Calculated properties

Compound, Symmetry, Theory, Remark, net spin moment [μB per atom]
magnesium tin selenide Mg8Sn3Se14, P2/c, r²SCAN+rVV10, -, 0.0
VRu3Ir2 intermetallic, Cmcm, r2SCAN meta-GGA, -, 0.0
ordered CaGa1.75Al0.25O4, Pm, r2SCAN meta-GGA, -, 0.0
Li2ZnGeSe2S2, Pc, r²SCAN+rVV10, -, 0.0
Zn6Ti13O32, R3, HSE06 hybrid DFT, -, 0.0
silver zinc oxide Ag3ZnO4, R-3m, r²SCAN+rVV10, -, 0.0
lanthanum magnesium oxide La2Mg12O15, P-4m2, r²SCAN+U, -, 0.0
Pr2O2Te (praseodymium oxytelluride), I4/mmm, r2SCAN meta-GGA, 4f moments left out, 0.0
RbKTa2O6, Fm-3m, r2SCAN meta-GGA, -, 0.0
Sc12Sb4N11, P-3m1, r2SCAN meta-GGA, -, 0.0
SnSb6, R-3m, r²SCAN+rVV10, -, 0.0
Ag2HgGeS4, Pc, r2SCAN meta-GGA, -, 0.0